Relaxed structures from a DFT study of the etch step (*O)3SiBr + HCl(g) → (*O)2SiBrCl + *OH (HCl breaking the Si-O back bond) on α-cristobalite SiO2(101) with 4.9 single silanols per nm²

They can include metastable forms, forms that only their symmetry keeps from distorting, and reference structures, such as a clean host or a free molecule. Many lattices were held, and may come from another functional. Learned potentials proposed many of the starting structures, and made any amorphous part.

A slab (1 Br, 1 Cl, 16 H, 63 O and 32 Si atoms), relaxed in r2SCAN+rVV10 with the first 40 atoms held:
113
Lattice="12.8567 0 0 -2.0524 12.6918 0 0 0 25" pbc="T T F"
H 7.08 2.814 6
H 3.353 5.987 6
H -0.375 9.16 6
H 8.755 12.333 6
H 1.73 0.184 6.474
H 10.859 3.357 6.474
H 7.132 6.53 6.474
H 3.405 9.703 6.474
O 5.86 1.102 7.332
O 2.133 4.275 7.332
O 11.262 7.448 7.332
O 7.535 10.621 7.332
Si 6.589 2.542 7.355
Si 2.862 5.715 7.355
Si -0.866 8.888 7.355
Si 8.264 12.061 7.355
Si 2.254 0.295 7.843
O 9.267 0.518 7.774
Si 11.383 3.467 7.843
O 5.539 3.691 7.774
Si 7.656 6.64 7.843
O 1.812 6.864 7.774
Si 3.929 9.813 7.843
O 10.941 10.037 7.774
O 0 2.816 7.898
O 9.129 5.989 7.898
O 5.402 9.162 7.898
O 1.675 12.335 7.898
Si 5.232 0.017 8.345
O 2.383 1.84 8.29
Si 1.505 3.19 8.345
O 11.512 5.013 8.29
Si 10.634 6.363 8.345
O 7.785 8.186 8.29
Si 6.907 9.536 8.345
O 4.058 11.358 8.29
O 7.806 2.577 8.414
O 4.078 5.75 8.414
O 0.351 8.923 8.414
O 9.481 12.096 8.414
Si 9.108 1.722 8.846
Si 1.653 8.067 8.85
Si 10.779 11.237 8.85
O 10.409 2.677 8.867
Si 5.374 4.89 8.852
O 6.68 5.843 8.866
O 2.955 9.025 8.865
O -0.774 12.193 8.867
O 5.279 0.656 9.826
O 1.504 3.839 9.823
O 10.681 6.985 9.833
O 6.907 10.168 9.834
O 8.941 1.136 10.344
O 5.145 4.289 10.333
O 1.474 7.497 10.346
O 10.566 10.652 10.34
O 1.783 11.663 11.216
Si 4.61 0.388 11.263
O 0.123 2.173 11.292
Si 0.885 3.609 11.292
O 9.181 5.37 11.255
Si 10.026 6.753 11.287
O 5.556 8.486 11.329
Si 6.31 9.914 11.31
O 3.584 1.582 11.607
O 9.032 7.983 11.609
O -0.139 4.791 11.676
O 5.283 11.116 11.682
Si 9.441 1.371 11.864
Si 5.682 4.462 11.852
Si 1.991 7.697 11.87
Si -1.752 10.839 11.855
O 7.156 3.816 11.988
O -0.279 10.207 12.014
O 10.901 0.732 12.126
O 3.453 7.05 12.069
O 9.569 2.935 12.237
O 5.826 6.021 12.237
O -1.613 12.41 12.222
Si 8.667 4.276 12.329
O 2.129 9.263 12.259
Si 1.248 10.611 12.333
O 5.771 0.398 12.4
Si 12.453 1.08 12.359
O 2.086 3.623 12.371
O 11.17 6.735 12.426
Si 4.992 7.398 12.404
O 7.505 9.98 12.394
Si 3.366 2.716 12.747
O 8.378 0.618 12.824
O 4.671 3.668 12.84
Si -0.324 5.941 12.818
O 0.929 6.957 12.823
Si 8.805 9.093 12.768
Si 5.076 12.298 12.762
O 10.087 10.08 12.854
O 8.827 4.954 13.8
O 1.37 11.321 13.797
O -0.213 1.683 13.878
O 5.119 7.97 13.91
H 0.697 1.852 14.175
O 2.961 1.993 14.151
O 8.454 8.379 14.183
H 3.309 1.105 14.305
O -0.388 5.342 14.311
H 6.004 8.146 14.254
H 2.15 11.093 14.318
H 8.857 7.522 14.364
H 9.121 4.358 14.503
H 11.744 4.777 14.602
H 11.503 2.344 14.837
Br 4.814 11.45 14.779
Cl 10.625 2.925 15.659
